First-principles data

Task: estimate the HSE06 result for orthorhombic Sr2Lu2AgAuS6 (Amm2).
Answer: m_e* 0.65 m_0

Q: What does rVV10 give for monoclinic HfPt4S10 (C2/m)?
A: The m_e* is 0.48 m_0.

Q: What does HSE06 give for monoclinic TlCu3SeS (C2/m)?
A: The m_e* is 0.35 m_0.

Q: What does TM give for tetragonal Mo3WS12 (P4)?
A: The m_e* is 0.41 m_0.

Task: estimate the r2SCAN result for cubic Rb2GeF6 (Fm-3m) (same cell size and shape as Cs2GeF6).
Answer: m_e* 0.63 m_0

Q: What does r2SCAN give for SrPtO3 (P63mc)?
A: The m_e* is 1.92 m_0.

Q: What does HSE06 give for AlVO4 (F-43m)?
A: The m_e* is 3.02 m_0.

Task: estimate the WC result for cubic LiZrPdAl (F-43m).
Answer: m_e* 1.04 m_0

Q: What does r2SCAN+D4 give for rhombohedral In2Al5P7 (R3m)?
A: The m_e* is 0.34 m_0.

Q: What does r2SCAN+D4 give for triclinic Rb3LuBr4Cl2 (P-1)?
A: The m_e* is 0.41 m_0.

Task: estimate the TASK result for tetragonal In4NPAs2 (I-4).
Answer: m_e* 0.04 m_0

Q: What does r2SCAN+SOC give for monoclinic Li4SnSiS6 (Cm)?
A: The m_e* is 0.90 m_0.